First-principles data

| crystal | case | theory | remark | result |
|---|---|---|---|---|
| the 180° domain wall on (110) in polar orthorhombic (Pca21) Hf0.5Zr0.5O2 | with the tetragonal pattern kept and the polar layers shifted by half a cell, cations ordered in planes that alternate along a | LDA on r2SCAN+rVV10 geometries | not checked against measurements | wall energy 415.8 mJ/m²; barrier for the whole wall to move one step (with oxygen staying in its cation tetrahedron) 31.1 mJ/m² |
| 180° wall with an (010) wall plane in the polar o-phase (Pca2_1) of Hf0.500Zr0.500O2 | with the tetragonal pattern reversed and the polar layers in register, which is locally Pbca, one random arrangement of 168 sites | r2SCAN on r2SCAN+rVV10 geometries | not checked against measurements | wall energy -18 mJ/m²; mean barrier for the wall to move one step, held flat (with oxygen crossing the cation plane) 243 mJ/m² |
| the 180° domain wall on (10-10) in wurtzite ZnO | the zigzag inversion boundary IDB*, at -4% biaxial strain across the polar axis | LDA on r2SCAN+rVV10 geometries | not checked against measurements | wall energy 241.6 mJ/m²; barrier for the whole wall to move one step 439.9 mJ/m² |
| the 180° domain wall on (11-20) in wurtzite Al0.500Sc0.250Y0.250N | the armchair inversion boundary, one random arrangement of 240 sites | r2SCAN on r2SCAN+rVV10 geometries | not checked against measurements | wall energy 166 mJ/m²; mean barrier for the wall to move one step, held flat 128 mJ/m² |
| the 180° domain wall on (100) in polar orthorhombic (Pca21) ZrO2 | with the tetragonal pattern reversed and the polar layers in register, at -2% biaxial strain across the polar axis | r2SCAN | not checked against measurements | wall energy 161.9 mJ/m²; barrier for the whole wall to move one step (with oxygen crossing the cation plane) 34.8 mJ/m²; change in polarization across the wall (with oxygen crossing the cation plane) 130.9 μC/cm² |
| 180° wall with an (010) wall plane in the polar o-phase (Pca2_1) of Zr0.982Si0.018O2 | with the tetragonal pattern reversed and the polar layers in register, which is locally Pbca, one random arrangement of 168 sites | LDA on r2SCAN+rVV10 geometries | not checked against measurements | wall energy -30 mJ/m² |
| 180° domain wall on the (11-20) plane in wurtzite ZnS | the armchair inversion boundary, at -4% biaxial strain across the polar axis | r2SCAN | not checked against measurements | wall energy 246.9 mJ/m²; barrier for the whole wall to move one step 177.5 mJ/m²; change in polarization across the wall 142.8 μC/cm² |
| 180° domain wall on the (10-10) plane in wurtzite CuI | the zigzag inversion boundary IDB*, at -3% biaxial strain across the polar axis | LDA on r2SCAN+rVV10 geometries | not checked against measurements; sensitive to the k-mesh; a lower form on the path isn't counted | wall energy -107.2 mJ/m² |
| 180° domain wall on the (31-40) plane in wurtzite AlP | an IDB* with a kink every 3½ cells, whose step moves those kinks, at -3% biaxial strain across the polar axis | r2SCAN | not checked against measurements | wall energy 274.6 mJ/m²; barrier for the whole wall to move one step 143.7 mJ/m²; change in polarization across the wall 197.1 μC/cm² |
| 180° domain wall on the (21-30) plane in wurtzite SiC | an IDB* with a kink every 2½ cells, whose step moves those kinks, at +4% biaxial strain across the polar axis | r2SCAN+rVV10 | not checked against measurements | wall energy 438.3 mJ/m²; barrier for the whole wall to move one step 329.7 mJ/m²; field that removes the barrier for the whole wall to move at 0 K 33 MV/cm; change in polarization across the wall 353.5 μC/cm² |
| 180° domain wall on the (10-10) plane in wurtzite Al0.667Y0.333N | the zigzag inversion boundary IDB*, one random arrangement of 216 sites | HSE06 on r2SCAN+rVV10 geometries | not checked against measurements | wall energy 119 mJ/m²; mean barrier for the wall to move one step, held flat 350 mJ/m² |
| 180° domain wall on the (10-10) plane in wurtzite Al0.926Ca0.037Si0.037N | the zigzag inversion boundary IDB*, one random arrangement of 216 sites | r2SCAN+rVV10 | not checked against measurements | wall energy 233 mJ/m²; mean barrier for the wall to move one step, held flat 541 mJ/m² |
| the 180° domain wall on (010) in polar orthorhombic (Pca21) HfO2 | with the tetragonal pattern reversed and the polar layers in register, which is locally Pbca, at -2% biaxial strain across the polar axis | HSE06 on r2SCAN+rVV10 geometries | not checked against measurements | wall energy -59.2 mJ/m²; barrier for the whole wall to move one step (with oxygen crossing the cation plane) 247.2 mJ/m² |
| 180° domain wall on the (11-20) plane in wurtzite MgSe | the armchair inversion boundary, at -3% biaxial strain across the polar axis | r2SCAN | not checked against measurements | wall energy 114.5 mJ/m²; barrier for the whole wall to move one step 128.0 mJ/m²; change in polarization across the wall 111.4 μC/cm² |
| 180° domain wall on the (11-20) plane in wurtzite Al0.417In0.583N | the armchair inversion boundary, one random arrangement of 240 sites | LDA on r2SCAN+rVV10 geometries | not checked against measurements | wall energy 289 mJ/m²; mean barrier for the wall to move one step, held flat 279 mJ/m² |
| 180° domain wall on the (10-10) plane in wurtzite GaN | the zigzag inversion boundary IDB*, at +5% biaxial strain across the polar axis | PBEsol | not checked against measurements | wall energy 232.9 mJ/m²; barrier for the whole wall to move one step 371.0 mJ/m²; change in polarization across the wall 234.3 μC/cm² |
| 180° domain wall on the (31-40) plane in wurtzite CuBr | an IDB* with a kink every 3½ cells, whose step moves those kinks, at +3% biaxial strain across the polar axis | PBEsol | not checked against measurements | wall energy 16.3 mJ/m²; barrier for the whole wall to move one step 23.1 mJ/m²; change in polarization across the wall 54.2 μC/cm² |
| (10-10) 180° domain boundary of R3c LiNbO3 | the X wall, at +2% biaxial strain across the polar axis | HSE06 on r2SCAN+rVV10 geometries | not checked against measurements; the cell's two walls differ | wall energy 198.8 mJ/m²; barrier for the whole wall to move one step 20.6 mJ/m² |
| 180° domain wall on the (10-10) plane in wurtzite Al0.833Yb0.167N | the zigzag inversion boundary IDB*, one random arrangement of 216 sites | r2SCAN+rVV10 | not checked against measurements | wall energy 201 mJ/m²; mean barrier for the wall to move one step, held flat 489 mJ/m² |
| the 180° domain wall on (10-10) in R3c LiTaO3 | the X wall, at +3% biaxial strain across the polar axis | PBEsol | not checked against measurements | wall energy 63.2 mJ/m²; barrier for the whole wall to move one step 6.9 mJ/m²; change in polarization across the wall 107.3 μC/cm² |
| the 180° domain wall on (10-10) in wurtzite Al0.583In0.417N | the zigzag inversion boundary IDB*, one random arrangement of 216 sites | r2SCAN on r2SCAN+rVV10 geometries | not checked against measurements | wall energy 246 mJ/m² |
| 180° domain wall on the (31-40) plane in wurtzite LiI | an IDB* with a kink every 3½ cells, whose step moves those kinks, at -3% biaxial strain across the polar axis | r2SCAN+rVV10 | not checked against measurements | wall energy 41.3 mJ/m²; barrier for the whole wall to move one step 22.0 mJ/m²; field that removes the barrier for the whole wall to move at 0 K 21 MV/cm; change in polarization across the wall 49.9 μC/cm² |
| 180° domain wall on the (10-10) plane in wurtzite Al0.954La0.046N | the zigzag inversion boundary IDB*, one random arrangement of 216 sites | r2SCAN on r2SCAN+rVV10 geometries | not checked against measurements | wall energy 213 mJ/m²; mean barrier for the wall to move one step, held flat 521 mJ/m² |
| 180° domain wall on the (21-30) plane in wurtzite BN | an IDB* with a kink every 2½ cells, whose step moves those kinks, at +2% biaxial strain across the polar axis | LDA on r2SCAN+rVV10 geometries | not checked against measurements | wall energy 894.3 mJ/m²; barrier for the whole wall to move one step 620.5 mJ/m² |
| 180° domain wall on the (11-20) plane in wurtzite AgI | the armchair inversion boundary, at +3% biaxial strain across the polar axis | HSE06 on r2SCAN+rVV10 geometries | not checked against measurements | wall energy 63.3 mJ/m²; barrier for the whole wall to move one step 10.8 mJ/m² |
| the 180° domain wall on (11-20) in wurtzite Al0.167Ga0.833N | the armchair inversion boundary, one random arrangement of 240 sites | LDA on r2SCAN+rVV10 geometries | not checked against measurements | wall energy 379 mJ/m²; mean barrier for the wall to move one step, held flat 330 mJ/m² |
| 180° domain wall on the (10-10) plane in wurtzite Al0.954Sc0.046N | the zigzag inversion boundary IDB*, one random arrangement of 216 sites | LDA on r2SCAN+rVV10 geometries | not checked against measurements | wall energy 239 mJ/m²; mean barrier for the wall to move one step, held flat 506 mJ/m² |
| 180° domain wall on the (11-20) plane in wurtzite Al0.917Sc0.083N | the armchair inversion boundary, one random arrangement of 240 sites | r2SCAN on r2SCAN+rVV10 geometries | not checked against measurements | wall energy 255 mJ/m²; mean barrier for the wall to move one step, held flat 281 mJ/m² |
| 180° domain wall on the (10-10) plane in wurtzite Al0.833Y0.167N | the zigzag inversion boundary IDB*, one random arrangement of 216 sites | r2SCAN on r2SCAN+rVV10 geometries | not checked against measurements | wall energy 177 mJ/m²; mean barrier for the wall to move one step, held flat 490 mJ/m² |
| 180° domain wall on the (11-20) plane in wurtzite Zn0.583Mg0.417O | the armchair inversion boundary, one random arrangement of 240 sites | LDA on r2SCAN+rVV10 geometries | not checked against measurements | wall energy 200 mJ/m²; mean barrier for the wall to move one step, held flat 136 mJ/m² |
| 180° domain wall on the (11-20) plane in wurtzite CdS | the armchair inversion boundary, at -3% biaxial strain across the polar axis | LDA on r2SCAN+rVV10 geometries | not checked against measurements | wall energy 177 mJ/m²; barrier for the whole wall to move one step 150.9 mJ/m² |
| 180° (110) domain wall of tetragonal PbTiO3 | at +1% biaxial strain across the polar axis | PBEsol | not checked against measurements | wall energy 156 mJ/m²; barrier for the whole wall to move one step 70.4 mJ/m²; change in polarization across the wall 183.4 μC/cm² |